{"compound": "Ag3Tl3Te4Se2", "space_group": "C2/m, #12", "method": "GGA-PBEsol", "bulk modulus [GPa]": 54}
{"compound": "nickel trialuminide", "space_group": "C2/m, #12", "method": "DFT-LDA", "remark": "without LO-TO splitting", "highest zone-center phonon [cm-1]": 403}
{"compound": "PtS2Cl6", "space_group": "P-1, #2", "system": "P = 6 GPa", "method": "r²SCAN+D3(BJ)", "remark": "without LO-TO splitting", "highest zone-center phonon [cm-1]": 502}
{"compound": "FeMn", "space_group": "Pm-3m, #221", "method": "r2SCAN meta-GGA", "remark": "doubtful", "density [g/cm³]": 7.829, "mean distance to the nearest neighbour [Å]": 2.481, "lattice constant a [Å]": 2.864, "mean distance from the Fe site to its 8 nearest neighbours [Å]": 2.481}